clean Ru(0001), surface Ru atom (bonded to 9 Ru, and to O and C of the adsorbate; level with the adsorbate-free surface's top heavy atom; one of 3 alike) beside intact adsorbed tricarbonyl(1,3-cyclohexadiene)ruthenium, at a coverage of 0.99/nm² / r²SCAN ΔSCF on r²SCAN+rVV10 geometries (remark: its lab check passed, but had no case like this; at best metastable, as a reacted form is lower) / core-level Ru 3d5/2 binding energy (from the Fermi level, calibrated to one measured line) 279.94 eV / core-level Ru 3d5/2 binding-energy shift (relative to the substrate's own line) -0.06 eV / initial-state part of the Ru 3d5/2 shift (relative to the substrate's own line) -0.06 eV / final-state (screening) part of the Ru 3d5/2 shift (relative to the substrate's own line) 0.00 eV